Calculated properties

GaAuTe$_{2}$ [Ibam, orthorhombic], bands: hse06, direction: fastest, kelvin: 300, field: 100, length: 50, deformation: 0.74 by ensemble Monte Carlo (on r2SCAN's valleys corrected by HSE06, with an input set by hand) (remark: with an input chosen by hand) → maximum drift velocity of electrons 0.98 10⁷ cm/s, field at which electrons reach 90% of their maximum velocity 8.2 kV/cm, field at the electrons' peak velocity 12 kV/cm, fall of the electrons' velocity between the field of its maximum and twice that field 23 %, mean velocity of electrons over their first 50 nm at 100 kV/cm 2.65 10⁷ cm/s, electron mobility along the field by Monte Carlo 1500 cm²/(V s)
KCsSe$_{3}$ [Cmc2$_{1}$, orthorhombic], bands: hse06, direction: fastest, kelvin: 300, field: 100, length: 50, screening: 0.11 by ensemble Monte Carlo (on r2SCAN's valleys corrected by HSE06, with an input set by hand) (remark: with an input chosen by hand) → maximum drift velocity of electrons 0.67 10⁷ cm/s, field at which electrons reach 90% of their maximum velocity 170 kV/cm, fall of the electrons' velocity between the field of its maximum and twice that field 14 %, drift velocity of electrons at 100 kV/cm 0.43 10⁷ cm/s, mean energy of electrons at 100 kV/cm 0.061 eV, mean velocity of electrons over their first 50 nm at 100 kV/cm 0.42 10⁷ cm/s